Simulation summary

With DFT (r2SCAN), we obtain for Nd3ScO6 (R-3) (remark: 4f levels left out) a hull distance of 19 meV per atom and a calculated density of 6.06 g/cm^3.
Calculations on YMgRu (P2₁/c, No. 14) with DFT (r2SCAN) yield a plasma energy ħω_p of 2.26 eV, an RMS Fermi velocity of 2.39 ×10⁵ m/s, a ρλ of 25.7 ×10⁻¹⁶ Ω m², a lowest free-carrier plasma energy of 2.15 eV, a maximum Drude plasma frequency of 2.33 eV and a product of bulk resistivity and mean free path (ρ0λ) along the optimal axis of 24.4 ×10⁻¹⁶ Ω m².
With DFT (r2SCAN), we obtain for Li2BaS2 (I4/mmm) a 5p orbital population per Ba atom (occupied states) of 6.0, a barium 5p band centre (filled states only, valence band top at zero) of -12.49 eV, a 3p orbital population per S atom (occupied states) of 5.4 and a sulfur 3p band centre (filled states only, valence band top at zero) of -1.48 eV.
With r2SCAN+U, we obtain for NaMg₂TiF₈ (Cmmm, No. 65) an electron effective mass along b of 28 m0 and a me* along a of 29 m0.
With DFT (r2SCAN), we obtain for Ag₃ScCl₆ (R3̄, No. 148) a 4d orbital population per Ag atom (occupied states) of 9.9, a silver 4d band centre (filled states only, valence band top at zero) of -1.56 eV, a 3d orbital population per Sc atom (occupied states) of 1.5, a 3p orbital population per Cl atom (occupied states) of 5.5 and a chlorine 3p band centre (filled states only, valence band top at zero) of -2.69 eV.
With DFT (r2SCAN), we obtain for Mg₅PdAg₂ (Pbam, No. 55) an unscreened Drude plasma energy of 6.97 eV, a lowest principal unscreened plasma frequency of 6.75 eV, a lowest-energy plasmon of 9.42 eV, a LSPR quality factor −ε′/ε″ (λ = 633 nm) of 1.7, an absorptance averaged over the solar spectrum in the opaque limit of 19 % and a T_lum (film thickness 10 nm) of 30 %.
With r2SCAN+U, we obtain for VOF2 (P1) an average V Bader charge of 2.29 e, an average O Bader charge of -0.87 e and an average F Bader charge of -0.71 e.
Calculations on NdNiAl (P6̄2m, No. 189) with DFT (r2SCAN) yield an imaginary part of the dielectric constant due to interband transitions at 3 eV of 14 and an imaginary part of the dielectric constant due to interband transitions at 5 eV of 7.5.
With r2SCAN+rVV10, we obtain for ZnSn3Sb4 (R3m) a 5s orbital population per Sb atom (occupied states) of 1.7, a band center ε_5s − EF of occupied Sb states of -9.46 eV, a 5p orbital population per Sb atom (occupied states) of 3.6 and a band center ε_5p − EF of occupied Sb states of -2.83 eV.
Calculations on Mg₄CuIn₃ (P4/mmm, No. 123) with DFT (r2SCAN) yield a CIELAB lightness of 94, a CIELAB a* of -2, a b* value of 6 and a C* (CIELAB color) of 6.
With DFT (r2SCAN), we obtain for TiTaNi6 (P-6m2) a CIELAB lightness of 83, a CIELAB a* of -1, a b* value of -1 and a C* (CIELAB color) of 1.
Calculations on BaCu₂BiSb (P4/nmm, No. 129) with r2SCAN+rVV10 yield a density of states at the Fermi energy including spin-orbit interaction of 0.35 per eV per atom.
With DFT (r2SCAN), we obtain for Ca₂Pd₂Al (C2/c, No. 15) (remark: metallic, and in good metals electrons carry most of the heat) a Pugh's ratio B/G of 2.18, a longitudinal sound velocity vL of 4.69 km s⁻¹, a shear-wave speed cs of 2.50 km s⁻¹, a Debye velocity of 2.79 km s⁻¹, a θ_Debye of 298 K and a minimum phonon thermal conductivity of 0.69 W m-1 K-1.
With r2SCAN+U, we obtain for KNi₂(SeO₄)₂(OH)·H₂O (Cm, No. 8) a V/N of 11.2 Å^3/atom.
Calculations on BaMgTaN₃ (Cmcm, No. 63) with DFT (r2SCAN) yield a pressure derivative of the band gap of -3.8 meV/GPa, a calculated slope of Eg versus the natural logarithm of volume of 0.50 eV, a calculated dE_g^dir/d ln V of 0.44 eV and a bulk modulus (K) of 130 GPa.
With DFT (r2SCAN), we obtain for La₂NS (R3̄m, No. 166) a plasma energy ħω_p of 3.92 eV, an RMS Fermi velocity of 5.69 ×10⁵ m/s, a ρλ of 19.0 ×10⁻¹⁶ Ω m², a lowest free-carrier plasma energy of 3.70 eV, a maximum Drude plasma frequency of 4.03 eV and a product of bulk resistivity and mean free path (ρ0λ) along the optimal axis of 18.4 ×10⁻¹⁶ Ω m².
With r2SCAN+rVV10, we obtain for Tl₂AgPdCl₆ (I4/m, No. 87) a μ_0M_s of 0.036 T and a P(EF) of 21 %.
Calculations on BaO (P63/mmc) with r2SCAN+rVV10 yield a V/N of 24.6 Å^3/atom.
With DFT (r2SCAN), we obtain for Ta₃Mn₈Si (P3m1, No. 156) a ⟨V_Bader⟩(Ta) of 15.4 Å3, a ⟨V_Bader⟩(Mn) of 12.4 Å3 and a ⟨V_Bader⟩(Si) of 16.6 Å3.
Calculations on Y₂SbSe (Pmmn, No. 59) with r2SCAN+rVV10 yield a CIELAB lightness of 59, a CIELAB a* of -3, a b* value of -8 and a C* (CIELAB color) of 9.
With r2SCAN+rVV10, we obtain for ordered Sr₀.₅Ca₀.₅InBr₃ (R3, No. 146) an energy spacing of the two uppermost valence bands of 0.03 eV.
Calculations on Zr₂Co₂Sn (P4/mbm, No. 127) with DFT (r2SCAN) yield a C11 of 224 GPa, a C12 of 84.7 GPa, a C13 of 95.3 GPa, a C33 of 189 GPa, a C44 of 86.3 GPa and a C66 of 75.9 GPa.
With DFT (r2SCAN), we obtain for NiRh₂Te₂ (Ibam, No. 72) a ratio of absorption cross-section to particle volume for a small sphere suspended in water at wavelengths of 400 to 700 nm of 15 μm²/μm³ and a ratio of absorption cross-section to particle volume for a small sphere suspended in water at wavelengths of 700 to 1350 nm of 4.1 μm²/μm³.
With DFT (r2SCAN), we obtain for BaPd6Ga4 (P-6m2) a real permittivity ε′ at 633 nm of -3.4 and an imaginary part of the dielectric function at 633 nm of 17.